Simulation summary

At the HSE06 on r²SCAN geometries level, an O atom (bonded to 1 In, 1 Ga and 2 Zn; 3.45 Å from the defect) at interstitial H (charge -1; as a hydroxyl; nearest metals Zn at 2.3 Å, Ga at 2.4 Å, Ga at 2.4 Å, In at 2.8 Å and In at 2.9 Å) in In-Ga-Zn oxide (amorphous, 2:2:1 metal atomic ratio) (remark: such values missed their lab check; a learned potential made the glass; it may ionize in a larger cell; metals trap two of the electrons, and in HSE06 such forms are almost never as stable as charge +1) shows an electric quadrupole coupling constant C_Q of the O-17 nucleus of 1.74 MHz. At the LAK on r²SCAN geometries level, an O atom (bonded to 2 In and 2 Zn; 3.49 Å from the defect) at an O vacancy (charge +2; the missing O was bonded to 3 In; nearest metals In at 2.3 Å, In at 2.5 Å, In at 3.0 Å, In at 3.2 Å and In at 3.3 Å) in In-Ga-Zn oxide (amorphous, 5:1:6 metal atomic ratio) (remark: such values missed their lab check; a learned potential made the glass; includes a lasting rearrangement of the glass) shows an electric quadrupole coupling constant C_Q of the O-17 nucleus of -1.51 MHz. According to LAK on r²SCAN geometries, an O atom (bonded to 3 In at 2.05 to 2.13 Å) in amorphous InGaZnO4 of low density (5.53 g/cm³) (defect-free, quenched sample 3) (remark: such values missed their lab check; a learned potential made the glass) has an electric quadrupole coupling constant C_Q of the O-17 nucleus of 2.86 MHz. According to HSE06 on r²SCAN geometries, an O atom (bonded to 2 In and 2 Zn; 3.44 Å from the defect) at an O vacancy holding two H (charge 0; as two H on metals; the missing O was bonded to 3 In and 1 Zn; nearest metals In at 2.1 Å, In at 2.2 Å, Zn at 2.3 Å, In at 3.1 Å and In at 3.2 Å) in In-Ga-Zn oxide (amorphous, 10:1:1 metal atomic ratio) (remark: such values missed their lab check; a learned potential made the glass) has an electric quadrupole coupling constant C_Q of the O-17 nucleus of 2.25 MHz. According to r²SCAN with semicore states, an O atom (bonded to 1 Ga and 3 Zn at 1.90 to 2.16 Å) in amorphous Ga-Zn oxide (Ga:Zn = 1:5) (defect-free, quenched sample 2) (remark: such values missed their lab check; a learned potential made the glass) has an electric quadrupole coupling constant C_Q of the O-17 nucleus of -2.90 MHz. According to r2SCAN meta-GGA, an O atom (bonded to 2 In and 2 Zn at 2.05 to 2.20 Å) in amorphous indium-zinc oxide (1:2 In:Zn) (defect-free, melt-quenched sample 2) (remark: such values missed their lab check; a learned potential made the glass) has an electric quadrupole coupling constant C_Q of the O-17 nucleus of 2.97 MHz and an electric field gradient asymmetry parameter of 0.45. According to r2SCAN meta-GGA, an O atom (bonded to 1 In and 2 Ga; 2.98 Å from the defect) at an O vacancy holding one H (charge +1; as H on metal; the missing O was bonded to 1 In and 2 Ga; nearest metals Ga at 1.7 Å, In at 2.0 Å, Ga at 2.8 Å, Ga at 2.9 Å and Ga at 3.3 Å) in In-Ga-Zn oxide (amorphous, 2:3:1 metal atomic ratio) (remark: such values missed their lab check; a learned potential made the glass) has an electric quadrupole coupling constant C_Q of the O-17 nucleus of -2.97 MHz and an electric field gradient asymmetry parameter of 0.59. According to LAK on r²SCAN geometries, an O atom (bonded to 2 In, 1 Ga and 1 Zn at 1.80 to 2.28 Å) in In-Ga-Zn oxide (amorphous, 3:1:2 metal atomic ratio) (defect-free, melt-quenched sample 6) (remark: such values missed their lab check; a learned potential made the glass) has an electric quadrupole coupling constant C_Q of the O-17 nucleus of -1.86 MHz. At the HSE06 on r²SCAN geometries level, an O atom (bonded to 3 In and 1 Zn; 2.65 Å from the defect) at an O vacancy holding two H (charge 0; as two H on metals; the missing O was bonded to 3 In and 1 Ga; nearest metals Ga at 1.9 Å, In at 2.3 Å, In at 2.3 Å, In at 2.4 Å and In at 3.5 Å) in In-Ga-Zn oxide (amorphous, 5:1:3 metal atomic ratio) (remark: such values missed their lab check; a learned potential made the glass; the sign means little, as η is near 1) shows an electric quadrupole coupling constant C_Q of the O-17 nucleus of -2.49 MHz. At the r2SCAN meta-GGA level, an O atom (bonded to 2 In and 1 Zn; 3.77 Å from the defect) at interstitial H (charge -1; as a hydroxyl; nearest metals Zn at 2.3 Å, In at 2.6 Å, In at 2.7 Å, In at 3.0 Å and In at 3.0 Å) in In-Ga-Zn oxide (amorphous, 2:1:1 metal atomic ratio) (remark: such values missed their lab check; a learned potential made the glass; it may ionize in a larger cell; metals trap two of the electrons, and in HSE06 such forms are almost never as stable as charge +1) shows an electric quadrupole coupling constant C_Q of the O-17 nucleus of 4.68 MHz and an electric field gradient asymmetry parameter of 0.46. According to HSE06 on r²SCAN geometries, an O atom (bonded to 3 Ga at 1.86 to 1.89 Å) in amorphous In-Ga oxide (In:Ga = 1:5) (defect-free, quenched sample 2) (remark: such values missed their lab check; a learned potential made the glass) has an electric quadrupole coupling constant C_Q of the O-17 nucleus of 5.16 MHz. According to HSE06 on r²SCAN geometries, an O atom (bonded to 3 In and 1 Zn at 2.06 to 2.48 Å) in amorphous In-Ga-Zn oxide (In:Ga:Zn = 4:1:1) (defect-free, quenched sample 4) (remark: such values missed their lab check; a learned potential made the glass) has an electric quadrupole coupling constant C_Q of the O-17 nucleus of 4.33 MHz. According to LAK on r²SCAN geometries, an O atom (bonded to 3 In and 1 Zn; 3.01 Å from the defect) at an O vacancy (charge 0; the missing O was bonded to 2 In and 1 Ga; nearest metals Ga at 1.4 Å, In at 1.8 Å, In at 2.3 Å, Zn at 2.7 Å and Zn at 3.4 Å) in amorphous In-Ga-Zn oxide (In:Ga:Zn = 4:2:3) (remark: such values missed their lab check; a learned potential made the glass) has an electric quadrupole coupling constant C_Q of the O-17 nucleus of -2.14 MHz. At the r2SCAN meta-GGA level, an O atom (bonded to 3 In and 1 Zn at 1.94 to 2.38 Å) in In-Ga-Zn oxide (amorphous, 2:1:3 metal atomic ratio) (defect-free, melt-quenched sample 2) (remark: such values missed their lab check; a learned potential made the glass) shows an electric quadrupole coupling constant C_Q of the O-17 nucleus of 4.55 MHz and an electric field gradient asymmetry parameter of 0.69. According to LAK on r²SCAN geometries, an O atom (of a hydroxyl; neighbours Ga at 1.89 Å (which has 4 O), Ga at 1.94 Å (5 O); H at 0.998 Å; 1.0 Å from the defect) at an O vacancy holding two H (charge +2; as one H on metal and a hydroxyl; the missing O was bonded to 3 Ga; nearest metals Ga at 1.8 Å, Ga at 1.9 Å, Ga at 2.2 Å, Ga at 2.8 Å and Ga at 2.9 Å) in Ga2O3 (amorphous) (remark: such values missed their lab check; a learned potential made the glass) has an electric quadrupole coupling constant C_Q of the O-17 nucleus of 4.58 MHz and an electric field gradient asymmetry parameter of 0.79. According to LAK on r²SCAN geometries, an O atom (bonded to 2 In, 1 Ga and 1 Zn at 1.97 to 2.15 Å) in amorphous In-Ga-Zn oxide (In:Ga:Zn = 3:1:1) (defect-free, quenched sample 2) (remark: such values missed their lab check; a learned potential made the glass) has an electric quadrupole coupling constant C_Q of the O-17 nucleus of 2.39 MHz. At the LAK on r²SCAN geometries level, an O atom (bonded to 1 In and 2 Ga; 2.67 Å from the defect) at interstitial H (charge -1; as H on metal; nearest metals Ga at 1.6 Å, In at 1.9 Å, Ga at 2.7 Å, In at 2.9 Å and Ga at 3.0 Å) in amorphous indium-gallium oxide (1:1 In:Ga) (remark: such values missed their lab check; a learned potential made the glass; usually not the lowest form at this charge) shows an electric quadrupole coupling constant C_Q of the O-17 nucleus of 4.35 MHz. According to LAK on r²SCAN geometries, an O atom (bonded to 2 Ga and 2 Zn at 1.87 to 2.17 Å) in In-Ga-Zn oxide (amorphous, 1:2:1 metal atomic ratio) (defect-free, melt-quenched sample 2) (remark: such values missed their lab check; a learned potential made the glass) has an electric quadrupole coupling constant C_Q of the O-17 nucleus of 2.88 MHz. According to r2SCAN meta-GGA, an O atom (bonded to 1 In and 2 Zn; to 1 In and 3 Zn without the defect; 2.95 Å from the defect) at an O vacancy (charge 0; the missing O was bonded to 2 In and 1 Ga; nearest metals In at 2.0 Å, In at 2.4 Å, Ga at 2.6 Å, Zn at 3.1 Å and In at 3.8 Å) in In-Ga-Zn oxide (amorphous, 1:1:2 metal atomic ratio) (remark: such values missed their lab check; a learned potential made the glass) has an electric quadrupole coupling constant C_Q of the O-17 nucleus of 4.05 MHz and an electric field gradient asymmetry parameter of 0.83. At the r2SCAN meta-GGA level, an O atom (bonded to 1 In, 1 Ga and 1 Zn; to 2 Ga and 1 Zn without the defect; 2.05 Å from the defect) at an O vacancy holding one H (charge +1; as H on metal; the missing O was bonded to 1 In, 1 Ga and 1 Zn; nearest metals In at 1.8 Å, Zn at 2.5 Å, Ga at 2.6 Å, In at 3.2 Å and Zn at 3.4 Å) in In-Ga-Zn oxide (amorphous, 1:1:4 metal atomic ratio) (remark: such values missed their lab check; a learned potential made the glass) shows an electric quadrupole coupling constant C_Q of the O-17 nucleus of -3.36 MHz and an electric field gradient asymmetry parameter of 0.84. According to HSE06 on r²SCAN geometries, an O atom (bonded to 2 In and 2 Zn; 3.78 Å from the defect) at an O vacancy (charge +2; the missing O was bonded to 1 In and 3 Zn; nearest metals Zn at 2.0 Å, Zn at 2.2 Å, Zn at 2.5 Å, In at 2.6 Å and Zn at 3.4 Å) in amorphous indium-zinc oxide (1:1 In:Zn) (remark: such values missed their lab check; a learned potential made the glass) has an electric quadrupole coupling constant C_Q of the O-17 nucleus of -0.94 MHz. According to LAK on r²SCAN geometries, an O atom (bonded to 1 In, 1 Ga and 2 Zn at 1.87 to 2.22 Å) in In-Ga-Zn oxide (amorphous, 1:3:6 metal atomic ratio) (defect-free, melt-quenched sample 4) (remark: such values missed their lab check; a learned potential made the glass) has an electric quadrupole coupling constant C_Q of the O-17 nucleus of 2.09 MHz. According to LAK on r²SCAN geometries, an O atom (bonded to 4 Zn; 3.27 Å from the defect) at interstitial H (charge +1; as a hydroxyl; nearest metals Zn at 2.5 Å, Zn at 2.5 Å, Zn at 2.7 Å, Zn at 2.9 Å and Zn at 3.2 Å) in amorphous gallium-zinc oxide (1:2 Ga:Zn) (remark: such values missed their lab check; a learned potential made the glass; includes a lasting rearrangement of the glass) has an electric quadrupole coupling constant C_Q of the O-17 nucleus of 1.79 MHz. According to r2SCAN meta-GGA, an O atom (bonded to 4 Ga; 3.21 Å from the defect) at interstitial H (charge +1; as a hydroxyl; nearest metals Ga at 2.4 Å, Zn at 2.5 Å, Zn at 2.5 Å, Ga at 2.7 Å and Ga at 2.8 Å) in amorphous gallium-zinc oxide (2:1 Ga:Zn) (remark: such values missed their lab check; a learned potential made the glass) has an electric quadrupole coupling constant C_Q of the O-17 nucleus of 3.48 MHz and an electric field gradient asymmetry parameter of 0.51.